Relaxed structures from a DFT study of interstitial O near the interface of amorphous ZrO2 on amorphous SiO2

They can include metastable forms and reference structures, such as a clean host or a free molecule. Learned potentials proposed many of the starting structures, and made any amorphous part.

A periodic cell (O151Si35Zr40), relaxed in HSE06:
226
Lattice="11 0 0 0 11 0 0 0 24.5741" pbc="T T T"
O 7.026 3.651 0.099
Zr 8.003 7.396 0.113
Si 8.032 2.359 0.184
Zr 3.236 10.74 0.286
O 0.751 8.641 0.51
O 1.147 3.302 0.589
O 7.086 1.219 0.911
Zr 4.309 7.579 0.937
O 9.324 2.821 1.077
Zr 10.586 4.7 1.165
O 8.694 5.769 1.316
O 6.212 8.058 1.262
Zr 10.759 10.244 1.291
O 1.505 0.265 1.393
O 9.001 8.696 1.48
Zr 7.347 10.117 1.569
O 3.938 0.865 1.905
O 3.444 9.292 1.907
O 9.126 0.191 2.074
Zr 2.224 2.161 2.115
O 4.164 3.327 2.43
O 0.525 5.975 2.399
O 3.368 6.704 2.503
Zr 5.674 1.944 2.635
O 5.895 10.85 2.925
O 7.401 2.963 2.951
Zr 7.779 4.957 2.958
O 0.194 9.092 3.043
O 0.261 1.788 3.131
Zr 9.303 1.971 3.211
O 9.761 4.205 3.237
Zr 1.661 7.659 3.349
O 1.795 3.735 3.426
O 5.855 5.454 3.454
O 7.654 9.292 3.453
Zr 3.714 10.501 3.549
Zr 3.808 4.967 3.612
Zr 9.379 8.311 3.653
O 2.611 1.129 4.021
O 8.22 6.63 4.039
Zr 0.271 5.085 4.43
O 8.356 0.669 4.53
O 2.772 8.844 4.518
O 5.456 1.75 4.608
O 2.173 6.057 4.672
O 10.928 7.135 4.679
Zr 6.762 10.289 4.96
Zr 1.165 2.155 5.074
O 4.76 10.264 5.2
O 9.9 2.572 5.386
O 3.881 3.982 5.385
O 7.442 4.441 5.367
Zr 6.566 6.359 5.399
O 6.252 8.335 5.517
O 4.555 6.405 5.63
O 9.282 8.919 5.607
O 0.282 0.362 5.662
O 1.242 4.014 5.867
O 10.052 5.317 6.198
Zr 4.253 8.477 6.237
Zr 4.515 2.248 6.297
Zr 9.271 0.645 6.352
Zr 2.783 5.321 6.632
O 2.474 1.775 6.701
Zr 8.739 3.849 6.674
Zr 9.968 7.335 6.672
O 7.417 10.855 6.818
O 7.91 6.669 7.027
O 3.01 9.892 7.105
Zr 1.119 10.31 7.121
O 0.671 8.325 7.299
O 4.957 0.668 7.512
O 8.458 2.035 7.545
O 5.864 3.002 7.623
O 3.254 7.105 7.61
O 1.18 5.666 7.945
O 10.227 10.637 7.918
O 5.117 8.904 8.014
O 3.367 3.897 8.078
O 0.136 3.016 8.21
Zr 6.749 1.099 8.443
O 5.71 5.795 8.586
Zr 1.967 2.375 8.698
O 1.72 0.334 8.821
O 8.655 4.46 8.791
O 9.811 6.884 8.844
Zr 3.861 10.61 8.93
Zr 7.796 6.391 9.041
Zr 1.701 7.427 8.984
Zr 10.788 4.674 9.215
Zr 5.032 4.014 9.326
Zr 4.806 7.587 9.477
O 8.228 0.084 9.633
O 3.1 8.827 9.599
O 3.757 1.766 9.678
O 6.915 7.998 9.705
O 5.757 10.865 9.793
Zr 10.193 10.549 9.924
O 0.47 8.838 10.01
O 6.523 2.694 10.066
O 3.281 6.319 10.209
O 0.747 6.112 10.397
O 1.403 3.613 10.459
O 6.484 5.349 10.735
Zr 7.157 9.746 10.825
O 10.877 1.031 10.966
O 9.884 3.827 10.996
O 9.175 9.159 11.023
Zr 7.894 3.745 11.112
O 3.999 3.908 11.177
Zr 10.438 7.543 11.164
O 8.745 6.309 11.267
O 5.069 8.617 11.293
O 3.778 10.855 11.619
Zr 4.108 1.877 11.705
Zr 2.422 5.313 11.693
Zr 0.208 2.645 12.001
O 6.803 5.252 12.143
Si 4.201 9.488 12.352
O 7.363 10.918 12.364
O 2.289 1.988 12.578
O 8.1 2.453 12.571
O 0.935 7.024 12.556
Si 8.109 6.627 12.793
O 7.209 8 12.79
O 5.611 1.798 12.96
O 2.931 8.791 13.086
Si 7.136 1.278 13.173
O 0.862 4.309 13.279
O 3.455 5.948 13.276
O 9.632 7.402 13.259
O 5.272 9.695 13.583
O 0.185 1.854 13.876
Si 0.137 7.243 13.944
Si 1.715 1.422 14.028
Si 6.328 8.574 14.075
O 1.833 10.852 14.138
O 7.889 5.781 14.153
Si 2.137 9.318 14.397
O 5.509 7.263 14.538
Si 4.388 6.074 14.573
O 0.708 8.591 14.604
O 7.51 0.958 14.715
O 9.593 4.013 14.788
Si 0.166 4.461 14.762
O 5.043 4.601 14.795
O 0.201 6.072 15.016
O 2.689 2.086 15.113
O 7.348 9.292 15.122
Si 8.34 4.842 15.389
O 3.031 9.169 15.725
Si 7.76 10.757 15.752
O 7.171 3.875 15.966
O 3.63 6.381 15.993
O 0.767 3.838 16.122
Si 5.556 3.859 16.14
O 4.951 2.366 16.334
O 9.274 10.842 16.355
Si 3.419 1.903 16.543
O 8.794 5.81 16.604
O 6.831 0.015 17.036
O 0.358 1.349 17.008
O 3.242 0.404 17.06
Si 3.331 9.816 17.165
Si 0.962 2.832 17.37
O 4.948 4.648 17.431
Si 4.335 6.153 17.437
Si 10.046 0.573 17.582
O 2.562 2.777 17.605
O 5.659 7.04 17.69
O 4.817 9.529 17.673
Si 8.977 5.741 18.201
Si 6.164 10.188 18.222
O 2.388 9.114 18.27
O 9.172 1.7 18.376
O 3.278 6.574 18.581
O 8.823 4.221 18.684
O 10.356 6.438 18.654
O 10.431 10.505 18.739
O 0.242 3.276 18.753
O 7.041 8.942 18.758
O 7.858 6.515 19.014
Si 6.562 7.413 18.967
Si 9.702 2.997 19.201
Si 2.66 7.896 19.308
O 5.987 0.188 19.47
O 1.286 7.488 19.969
Si 10.733 7.159 20.05
Si 9.919 10.15 20.238
O 5.848 7.127 20.382
O 9.942 8.544 20.357
O 3.629 8.408 20.517
O 8.43 10.707 20.501
Si 6.985 0.387 20.721
O 9.548 2.846 20.814
O 7.128 1.966 20.979
O 10.453 6.138 21.286
O 10.882 10.868 21.34
Si 4.672 7.531 21.401
Si 8.253 2.783 21.795
O 3.873 6.236 21.949
O 6.289 10.744 22.011
O 7.679 4.243 22.176
O 5.364 8.379 22.613
O 0.989 7.54 22.749
Si 0.379 0.3 22.811
O 0.933 1.842 22.828
Si 10.636 6.598 22.831
O 5.139 4.187 22.949
O 2.539 4.076 23.006
Si 3.814 5.106 23.124
O 8.517 2.037 23.228
Si 6.073 9.722 23.206
O 1.681 10.267 23.165
O 9.38 7.466 23.312
Si 6.641 4.584 23.38
Si 1.567 8.658 23.718
Si 1.89 2.791 23.758
O 6.758 6.114 23.804
O 10.802 5.399 23.908
O 7.435 9.402 24.037
O 10.38 10.965 24.008
O 3.137 8.591 24.092
O 5.135 10.392 24.341
O 2.992 1.796 24.407
O 3.869 5.891 24.528

A periodic cell (O151Si35Zr40, charge -1, net moment 1 μB), relaxed in HSE06:
226
Lattice="11 0 0 0 11 0 0 0 24.5741" pbc="T T T"
O 7.047 3.665 0.135
Si 8.023 2.351 0.237
Zr 8.066 7.38 0.169
Zr 3.283 10.771 0.26
O 0.773 8.697 0.513
O 1.229 3.281 0.566
O 7.057 1.223 0.942
Zr 4.348 7.628 0.925
O 9.346 2.796 1.086
Zr 10.629 4.655 1.196
O 1.574 0.285 1.323
O 8.749 5.749 1.345
O 6.267 8.034 1.283
Zr 10.791 10.307 1.327
O 9.024 8.709 1.5
Zr 7.32 10.1 1.567
O 3.969 0.889 1.877
O 3.442 9.299 1.896
O 9.101 0.181 2.059
Zr 2.248 2.163 2.12
O 0.572 5.963 2.367
O 4.173 3.349 2.455
O 3.395 6.726 2.459
Zr 5.684 1.962 2.663
O 7.423 2.969 2.946
O 5.877 10.849 2.928
Zr 7.827 4.965 3.019
O 0.223 9.13 3.033
O 0.264 1.677 3.059
Zr 9.32 1.946 3.208
O 9.805 4.181 3.239
Zr 1.668 7.666 3.313
O 1.715 3.675 3.411
O 5.895 5.475 3.431
O 7.641 9.301 3.448
Zr 3.726 10.501 3.529
Zr 3.89 5.036 3.619
Zr 9.39 8.353 3.651
O 2.615 1.114 3.98
O 8.244 6.672 4.058
Zr 0.319 5.084 4.418
O 8.335 0.668 4.519
O 2.785 8.836 4.492
O 5.486 1.749 4.629
O 2.195 6.052 4.627
O 10.951 7.153 4.627
Zr 6.736 10.297 4.958
Zr 1.174 2.132 5.055
O 4.739 10.279 5.197
O 9.977 2.498 5.313
O 3.912 3.967 5.334
O 7.5 4.461 5.308
Zr 6.577 6.364 5.444
O 4.534 6.396 5.516
O 6.219 8.332 5.467
O 0.315 0.315 5.646
O 9.351 9.013 5.581
O 1.286 3.999 5.847
O 10.079 5.308 6.121
Zr 4.235 8.466 6.19
Zr 9.287 0.505 6.321
Zr 4.552 2.278 6.323
O 2.505 1.757 6.649
Zr 8.818 3.75 6.575
Zr 2.83 5.293 6.616
Zr 9.979 7.323 6.628
O 7.423 10.777 6.811
O 7.957 6.789 6.931
O 3.034 9.894 7.082
Zr 1.139 10.28 7.113
O 0.706 8.296 7.275
O 5.002 0.691 7.515
O 8.512 1.939 7.48
O 3.245 7.115 7.543
O 5.982 3.013 7.586
O 1.238 5.611 7.928
O 10.248 10.571 7.926
O 3.454 3.844 7.993
O 5.127 8.91 7.967
O 0.168 3.009 8.153
O 5.674 5.905 8.234
Zr 6.798 1.09 8.461
O 8.734 4.452 8.492
Zr 2.002 2.379 8.629
O 9.865 6.843 8.72
O 1.733 0.331 8.783
Zr 7.72 6.292 8.921
Zr 1.71 7.388 8.95
Zr 3.874 10.595 8.905
Zr 10.746 4.673 9.149
Zr 5.213 4.027 9.271
Zr 4.838 7.567 9.39
O 8.245 0.01 9.632
O 3.752 1.712 9.627
O 3.118 8.791 9.571
O 6.93 7.931 9.697
O 5.776 10.812 9.772
Zr 10.194 10.461 9.931
O 0.456 8.755 10.009
O 6.542 2.591 10.081
O 3.334 6.273 10.14
O 6.582 5.113 10.311
O 1.431 3.561 10.431
O 0.783 6.058 10.361
O 8.963 6.04 10.715
O 9.838 3.577 10.802
Zr 7.146 9.697 10.809
O 10.931 0.878 11.005
O 9.156 9.065 11.05
O 4.038 3.881 11.118
Zr 10.408 7.455 11.126
Zr 7.897 3.819 11.191
O 5.118 8.581 11.3
O 3.762 10.811 11.542
Zr 4.109 1.849 11.627
Zr 2.47 5.223 11.575
Zr 0.211 2.581 11.905
Si 4.204 9.47 12.305
O 7.35 10.88 12.366
O 2.302 1.971 12.542
O 7.984 5.427 12.534
O 0.917 7.028 12.515
O 7.995 2.457 12.614
O 5.537 1.727 12.953
O 7.228 7.987 13.138
O 2.938 8.774 13.062
Si 7.074 1.243 13.162
O 0.753 4.274 13.177
O 3.409 5.858 13.248
O 9.664 7.351 13.341
Si 8.149 6.7 13.486
O 5.218 9.743 13.579
O 0.166 1.829 13.815
Si 0.223 7.205 13.944
Si 1.699 1.42 13.979
O 1.827 10.848 14.124
Si 6.177 8.627 14.232
Si 2.175 9.323 14.379
O 9.447 4.087 14.602
Si 4.268 6.055 14.579
O 5.284 7.333 14.609
O 0.78 8.538 14.636
O 7.399 0.956 14.733
Si 0.061 4.412 14.652
O 5.07 4.654 14.835
O 0.234 6.008 14.984
O 7.874 6.163 14.98
O 2.633 2.119 15.081
O 7.1 9.367 15.36
Si 8.376 4.749 15.622
O 3.082 9.22 15.708
Si 7.626 10.846 15.857
O 0.594 3.73 16.011
O 3.416 6.277 15.965
O 7.123 3.836 16.105
Si 5.5 3.9 16.203
O 4.829 2.434 16.402
O 9.158 10.906 16.424
Si 3.288 1.964 16.543
O 9.253 5.129 16.905
O 3.042 0.47 17.062
O 0.244 1.361 17.112
O 6.794 0.227 17.185
Si 3.271 9.892 17.157
Si 0.81 2.877 17.353
Si 4.112 6.161 17.426
O 4.903 4.741 17.469
O 2.417 2.866 17.573
Si 9.908 0.63 17.669
O 5.271 7.251 17.691
O 4.755 9.76 17.697
O 2.358 9.095 18.222
Si 6.11 10.31 18.298
O 9.069 1.81 18.446
Si 8.941 5.646 18.381
O 7.602 6.486 18.399
O 3.007 6.483 18.563
O 0.1 3.407 18.72
O 6.957 8.985 18.695
O 10.168 6.569 18.827
Si 6.423 7.461 18.794
O 10.254 10.543 18.82
O 8.705 4.337 19.284
Si 2.584 7.888 19.283
Si 9.645 3.035 19.357
O 5.916 0.199 19.621
O 1.203 7.656 20.018
Si 10.674 7.252 20.184
O 5.934 7.095 20.295
Si 9.827 10.199 20.347
O 3.677 8.342 20.404
O 9.848 8.6 20.527
O 8.335 10.719 20.648
Si 6.917 0.45 20.855
O 9.631 2.688 20.949
O 7.123 2.031 21.03
Si 4.743 7.513 21.313
O 10.485 6.16 21.364
O 10.853 10.925 21.37
Si 8.294 2.759 21.876
O 3.956 6.225 21.888
O 7.793 4.245 22.25
O 6.215 10.884 22.179
O 5.412 8.417 22.496
Si 0.402 0.338 22.829
O 0.978 1.87 22.811
O 1.064 7.511 22.801
O 5.212 4.207 22.939
Si 10.705 6.583 22.914
O 2.61 4.097 22.986
Si 3.886 5.128 23.097
O 1.693 10.281 23.131
Si 6.108 9.695 23.238
O 8.486 1.978 23.289
Si 6.705 4.601 23.409
O 9.473 7.469 23.401
Si 1.969 2.797 23.727
Si 1.595 8.689 23.728
O 6.813 6.137 23.8
O 10.862 5.352 23.938
O 10.417 0.019 24.037
O 7.495 9.358 24.003
O 3.172 8.634 24.065
O 3.094 1.779 24.291
O 3.93 5.948 24.478
O 5.219 10.23 24.488

A periodic cell (O151Si35Zr40, charge -2), relaxed in HSE06:
226
Lattice="11 0 0 0 11 0 0 0 24.5741" pbc="T T T"
O 7.028 3.659 0.116
Si 7.992 2.343 0.229
Zr 8.066 7.369 0.198
Zr 3.323 10.825 0.206
O 1.25 3.274 0.549
O 0.753 8.806 0.561
Zr 4.329 7.662 0.894
O 7.023 1.237 0.958
O 9.324 2.777 1.067
Zr 10.598 4.638 1.212
O 1.65 0.332 1.264
O 6.252 8.032 1.258
O 8.729 5.751 1.393
Zr 10.828 10.458 1.44
O 8.984 8.697 1.532
Zr 7.289 10.091 1.572
O 3.992 0.943 1.843
O 3.475 9.337 1.873
O 9.023 0.168 2.081
Zr 2.24 2.169 2.117
O 0.566 5.943 2.354
O 3.393 6.753 2.43
O 4.138 3.399 2.507
Zr 5.674 2.006 2.68
O 0.185 1.461 2.942
O 5.865 10.872 2.947
O 7.404 3.017 2.971
O 0.222 9.165 3.046
Zr 7.838 5.039 3.143
Zr 9.277 1.936 3.205
O 9.794 4.153 3.241
Zr 1.652 7.677 3.306
O 1.513 3.55 3.407
O 5.921 5.549 3.485
O 7.585 9.273 3.465
Zr 3.746 10.512 3.505
Zr 3.982 5.138 3.652
Zr 9.37 8.379 3.655
O 2.593 1.102 3.949
O 8.347 6.689 4.161
Zr 0.318 5.065 4.411
O 8.297 0.674 4.543
O 2.804 8.833 4.467
O 5.466 1.768 4.64
O 2.194 6.024 4.587
O 10.997 7.178 4.608
Zr 6.719 10.273 4.981
Zr 1.168 2.105 5.052
O 4.728 10.293 5.203
O 10.012 2.461 5.26
O 3.927 3.973 5.333
O 7.5 4.499 5.383
O 4.46 6.426 5.497
O 6.183 8.316 5.526
O 9.409 9.121 5.563
O 0.336 0.291 5.673
O 1.307 3.981 5.834
Zr 6.537 6.346 5.772
O 10.094 5.304 6.093
Zr 4.21 8.488 6.208
Zr 9.3 0.413 6.315
Zr 4.55 2.28 6.336
Zr 8.87 3.699 6.546
O 2.496 1.743 6.644
Zr 2.831 5.303 6.593
Zr 10.074 7.357 6.585
O 7.422 10.734 6.842
O 8.096 7.014 6.938
O 3.058 9.929 7.114
Zr 1.177 10.343 7.185
O 0.786 8.353 7.259
O 5.007 0.698 7.55
O 8.533 1.896 7.453
O 5.982 2.988 7.612
O 3.302 7.098 7.593
O 5.903 6.082 7.839
O 1.248 5.628 7.888
O 3.474 3.852 7.979
O 5.122 8.947 8.008
O 10.291 10.61 7.998
O 0.171 3.031 8.134
O 8.73 4.489 8.38
Zr 6.832 1.074 8.471
Zr 2.006 2.426 8.624
O 9.979 6.87 8.628
O 1.808 0.397 8.864
Zr 7.818 6.36 8.866
Zr 1.705 7.387 8.96
Zr 3.916 10.596 8.962
Zr 10.69 4.719 9.119
Zr 5.167 3.863 9.336
Zr 4.845 7.536 9.356
O 3.118 8.784 9.573
O 3.843 1.853 9.667
O 6.918 7.913 9.732
O 8.257 10.972 9.66
O 5.807 10.82 9.793
O 0.432 8.722 10.023
Zr 10.194 10.417 10.009
O 6.557 2.611 10.116
O 6.472 5.17 10.114
O 3.344 6.254 10.137
O 0.795 6.011 10.333
O 1.434 3.498 10.428
O 8.998 5.88 10.625
O 9.796 3.529 10.727
Zr 7.136 9.677 10.841
Zr 10.323 7.329 11.072
O 9.127 8.996 11.055
O 10.895 0.796 11.188
Zr 7.864 4.016 11.228
O 4.001 3.898 11.257
O 5.055 8.571 11.301
O 3.764 10.834 11.472
Zr 2.431 5.265 11.635
Zr 4.055 1.877 11.708
Zr 0.173 2.616 11.818
Si 4.144 9.492 12.286
O 7.357 10.888 12.381
O 8.031 2.487 12.536
O 0.904 7.001 12.454
O 2.23 1.873 12.615
O 7.546 5.343 12.703
O 5.551 1.743 12.949
O 0.8 4.305 13.015
Si 7.113 1.296 13.117
O 2.801 8.957 13.05
O 9.611 7.115 13.228
O 7.229 7.999 13.165
O 3.378 5.964 13.291
Si 8.038 6.618 13.501
O 5.17 9.743 13.555
Si 0.179 7.047 13.882
O 0.169 2.237 14.004
Si 1.583 1.442 14.057
O 1.322 10.867 14.138
Si 6.169 8.669 14.225
Si 1.934 9.393 14.346
Si 0.078 4.164 14.547
O 9.418 4.05 14.577
Si 4.251 6.117 14.617
O 0.669 8.412 14.601
O 7.449 1.03 14.703
O 5.285 7.382 14.661
O 5.018 4.693 14.86
O 0.251 5.821 14.871
O 7.942 6.222 15.068
O 2.647 1.922 15.15
O 7.093 9.446 15.326
Si 8.406 4.759 15.622
O 2.877 9.425 15.66
Si 7.647 10.911 15.824
O 0.614 3.726 16.036
O 3.418 6.342 16.018
O 7.115 3.877 16.096
Si 5.497 3.925 16.202
O 4.834 2.451 16.398
O 9.18 10.94 16.408
Si 3.312 1.951 16.619
O 9.283 5.074 16.929
O 0.277 1.358 17.144
Si 3.272 9.92 17.134
O 6.827 0.275 17.17
O 3.112 0.507 17.284
Si 0.824 2.889 17.375
O 4.821 9.716 17.45
O 4.893 4.735 17.487
Si 4.107 6.154 17.471
O 2.434 2.905 17.59
Si 9.918 0.645 17.671
O 5.27 7.227 17.769
O 2.44 9.07 18.218
Si 6.1 10.296 18.203
O 9.07 1.833 18.423
Si 8.98 5.644 18.384
O 7.651 6.505 18.405
O 3.003 6.455 18.616
O 6.96 8.992 18.639
O 0.113 3.395 18.755
O 10.216 6.561 18.835
Si 6.463 7.464 18.812
O 10.25 10.565 18.834
O 8.729 4.356 19.316
Si 2.616 7.884 19.306
Si 9.643 3.036 19.366
O 5.843 0.144 19.555
O 1.222 7.711 20.041
Si 10.698 7.266 20.193
O 6.01 7.136 20.335
Si 9.789 10.203 20.35
O 3.727 8.346 20.404
O 9.843 8.601 20.514
O 8.273 10.684 20.584
Si 6.849 0.403 20.793
O 9.578 2.645 20.945
O 7.064 1.983 20.993
Si 4.778 7.509 21.324
O 10.52 6.182 21.38
O 10.749 10.939 21.425
O 3.97 6.211 21.842
Si 8.228 2.713 21.855
O 6.167 10.821 22.121
O 7.736 4.205 22.213
O 5.403 8.379 22.552
O 0.939 1.9 22.794
Si 0.351 0.371 22.863
O 5.183 4.209 22.948
Si 10.697 6.594 22.941
O 1.047 7.535 22.873
O 2.578 4.126 22.953
Si 3.863 5.143 23.075
O 1.645 10.315 23.114
Si 6.124 9.677 23.237
O 8.416 1.942 23.273
Si 6.685 4.594 23.399
O 9.453 7.471 23.406
Si 1.965 2.808 23.692
O 6.828 6.126 23.785
Si 1.553 8.752 23.769
O 10.829 5.349 23.952
O 7.514 9.358 23.991
O 10.414 0.098 24.117
O 3.145 8.699 24.057
O 3.128 1.788 24.164
O 3.895 5.99 24.436
O 5.257 10.238 24.491

A periodic cell (O151Si35Zr40, charge -1, net moment 1 μB), relaxed in HSE06:
226
Lattice="11 0 0 0 11 0 0 0 24.5741" pbc="T T T"
Zr 8.084 7.373 0.144
Si 8.033 2.329 0.236
O 7.063 3.654 0.158
Zr 3.281 10.749 0.267
O 0.764 8.681 0.47
O 1.248 3.257 0.556
O 7.064 1.2 0.944
Zr 4.36 7.61 0.93
O 9.366 2.772 1.068
Zr 10.656 4.65 1.165
O 1.571 0.279 1.314
O 8.78 5.728 1.285
O 6.283 8.027 1.284
Zr 10.796 10.287 1.283
O 9.038 8.703 1.482
Zr 7.332 10.08 1.567
O 3.976 0.859 1.88
O 3.418 9.263 1.92
O 9.13 0.177 2.053
Zr 2.272 2.154 2.118
O 0.604 5.953 2.334
O 4.205 3.316 2.443
O 3.428 6.699 2.468
Zr 5.707 1.933 2.652
O 7.447 2.94 2.928
Zr 7.834 4.939 2.945
O 5.883 10.825 2.932
O 0.26 9.142 2.999
O 0.308 1.718 3.069
Zr 9.35 1.939 3.197
O 9.823 4.178 3.205
Zr 1.721 7.687 3.306
O 1.8 3.703 3.395
O 5.899 5.464 3.378
O 7.678 9.321 3.45
Zr 3.883 4.985 3.62
Zr 9.434 8.368 3.629
Zr 3.742 10.483 3.551
O 8.27 6.679 3.938
O 2.652 1.116 3.998
Zr 0.34 5.107 4.37
O 8.371 0.672 4.523
O 2.814 8.828 4.521
O 5.536 1.73 4.631
O 2.236 6.053 4.633
O 0.009 7.178 4.577
Zr 6.76 10.325 4.958
Zr 1.19 2.14 5.054
O 7.502 4.476 5.228
O 4.753 10.294 5.226
O 9.992 2.505 5.302
Zr 6.626 6.408 5.314
O 3.908 3.949 5.362
O 6.241 8.369 5.451
O 0.331 0.328 5.642
O 4.615 6.377 5.598
O 9.366 8.996 5.572
O 1.266 4.003 5.827
O 10.067 5.35 6.016
Zr 9.308 0.554 6.343
Zr 4.548 2.227 6.301
Zr 4.285 8.462 6.254
Zr 8.825 3.799 6.498
Zr 2.787 5.299 6.625
Zr 10.026 7.353 6.615
O 2.498 1.74 6.673
O 7.446 10.806 6.822
O 7.929 6.755 6.878
O 3.078 9.89 7.128
Zr 1.19 10.335 7.125
O 0.757 8.36 7.243
O 5.014 0.67 7.543
O 8.491 2 7.457
O 5.905 2.989 7.611
O 3.263 7.081 7.583
O 1.14 5.674 7.867
O 10.307 10.649 7.946
O 3.381 3.878 8.044
O 5.157 8.847 8.032
O 0.182 2.995 8.166
O 8.771 4.527 8.386
O 5.639 5.837 8.394
Zr 6.817 1.11 8.476
O 9.802 7.106 8.644
Zr 1.996 2.388 8.674
O 1.817 0.348 8.836
Zr 7.833 6.385 8.895
Zr 1.691 7.402 8.952
Zr 3.905 10.604 8.951
Zr 10.695 4.622 9.203
Zr 5.095 3.896 9.345
Zr 4.815 7.574 9.533
O 8.259 0.005 9.633
O 3.133 8.806 9.605
O 3.832 1.824 9.675
O 6.929 7.94 9.749
O 5.795 10.84 9.797
Zr 10.211 10.425 9.949
O 0.444 8.733 10.022
O 6.565 2.679 10.112
O 6.43 5.262 10.194
O 3.266 6.309 10.21
O 0.739 6.048 10.299
O 1.366 3.553 10.468
O 9.009 5.861 10.611
O 9.758 3.493 10.78
Zr 7.157 9.721 10.838
O 10.95 0.829 11.038
Zr 10.285 7.36 11.052
O 9.139 9.048 11.066
O 3.974 3.908 11.212
Zr 7.859 3.989 11.264
O 5.1 8.612 11.364
O 3.753 10.844 11.546
Zr 2.366 5.267 11.64
Zr 4.05 1.885 11.72
Zr 0.121 2.551 11.924
Si 4.163 9.51 12.344
O 7.333 10.921 12.381
O 0.852 6.96 12.459
O 2.22 1.947 12.575
O 8.024 2.499 12.589
O 7.531 5.376 12.687
O 5.54 1.785 12.966
O 2.869 8.819 13.055
Si 7.089 1.308 13.155
O 0.708 4.266 13.171
O 9.567 7.162 13.233
O 7.197 8.027 13.188
O 3.332 5.911 13.294
Si 7.997 6.645 13.511
O 5.159 9.782 13.626
O 0.081 1.862 13.858
Si 0.126 7.152 13.874
Si 1.607 1.42 14.014
O 1.688 10.846 14.147
Si 6.137 8.668 14.266
Si 2.049 9.319 14.359
O 0.646 8.524 14.528
O 9.395 4.126 14.587
Si 4.217 6.093 14.611
O 5.24 7.369 14.64
O 7.398 1.014 14.731
Si 0.015 4.41 14.651
O 5.005 4.683 14.851
O 0.203 6.007 14.969
O 2.582 2.097 15.092
O 7.882 6.237 15.073
O 7.061 9.425 15.38
Si 8.338 4.777 15.636
O 2.93 9.209 15.707
Si 7.614 10.899 15.854
O 0.554 3.735 16.012
O 3.38 6.304 16.008
O 7.077 3.861 16.095
Si 5.458 3.915 16.202
O 4.793 2.443 16.387
O 9.154 10.935 16.402
Si 3.256 1.965 16.549
O 9.234 5.072 16.931
O 3.021 0.472 17.079
O 0.233 1.371 17.12
Si 3.252 9.89 17.129
O 6.814 0.279 17.205
Si 0.786 2.89 17.358
O 4.869 4.737 17.486
Si 4.079 6.157 17.461
O 4.782 9.769 17.54
O 2.393 2.882 17.572
Si 9.888 0.645 17.661
O 5.236 7.247 17.735
O 2.41 9.107 18.256
Si 6.09 10.314 18.254
O 9.052 1.827 18.437
Si 8.931 5.641 18.388
O 7.596 6.491 18.391
O 2.981 6.471 18.606
O 0.083 3.415 18.731
O 6.933 8.991 18.668
O 10.164 6.573 18.807
Si 6.418 7.464 18.799
O 10.221 10.546 18.805
O 8.698 4.352 19.324
Si 2.586 7.892 19.311
Si 9.627 3.04 19.363
O 5.863 0.165 19.605
O 1.18 7.705 20.013
Si 10.66 7.263 20.164
O 5.958 7.109 20.313
Si 9.797 10.196 20.33
O 3.678 8.324 20.44
O 9.81 8.596 20.509
O 8.303 10.715 20.632
Si 6.873 0.426 20.834
O 9.603 2.658 20.948
O 7.083 2.008 21.023
O 10.489 6.16 21.337
Si 4.757 7.494 21.33
O 10.838 10.913 21.346
Si 8.263 2.725 21.87
O 3.983 6.19 21.886
O 6.183 10.852 22.163
O 7.78 4.215 22.255
O 5.414 8.384 22.53
Si 0.409 0.323 22.797
O 0.997 1.851 22.789
O 1.093 7.485 22.775
Si 10.729 6.565 22.888
O 2.621 4.075 22.981
O 5.216 4.176 22.972
Si 3.894 5.106 23.104
O 1.698 10.262 23.101
Si 6.104 9.68 23.244
O 8.455 1.945 23.283
Si 6.71 4.58 23.425
O 9.498 7.45 23.388
Si 1.984 2.77 23.717
Si 1.607 8.673 23.699
O 6.819 6.12 23.803
O 10.893 5.327 23.899
O 10.422 0.016 24.005
O 7.503 9.352 23.992
O 3.177 8.627 24.073
O 3.108 1.752 24.283
O 3.928 5.939 24.478
O 5.224 10.212 24.502
